Calculated properties

r2SCAN+rVV10 run on Ti2Se3Te in P3m1 (remark: doubtful: it includes the strain energy of another functional's geometry) finished: formation enthalpy = -1.04 eV atom⁻¹
RPBE run on TiIn3O6 in R3 (remark: doubtful: it includes the strain energy of another functional's geometry) finished: formation enthalpy = -1.68 eV atom⁻¹
PBEsol run on ordered NiGe0.5Si0.5 in P21/m finished: formation enthalpy = -0.48 eV atom⁻¹
PBE+D3(BJ) run on 2H-CdI2 in P-3m1 finished: formation enthalpy = -0.88 eV atom⁻¹; vs experiment: formation enthalpy = -204 kJ/mol (CdI2 type)
AM05 run on K2ReI6 in Fm-3m (remark: doubtful: it includes the strain energy of another functional's geometry) finished: formation enthalpy = -0.66 eV atom⁻¹
PBE run on ordered Sn0.5Ge0.25Si0.25 in P3m1 finished: formation enthalpy = 0.19 eV atom⁻¹
PET-OMat-S (machine-learned potential) run on Fe2SbAsS2 in P21 finished: formation enthalpy = -0.38 eV atom⁻¹
PET-MAD-S 1.6+D3(BJ) (machine-learned potential) run on TaNbAsP in Pc finished: formation enthalpy = -0.92 eV atom⁻¹
r2SCAN run on vacancy-ordered double perovskite Cs2ZrI6 finished: formation enthalpy = -1.64 eV atom⁻¹
PBE run on In2Ga2SbP3 in R3m finished: formation enthalpy = -0.23 eV atom⁻¹
PBEsol run on Ge2BiSb3Te8 in Cm finished: formation enthalpy = -0.03 eV atom⁻¹
r2SCAN run on InGa5AsSb5 in Cm finished: formation enthalpy = -0.24 eV atom⁻¹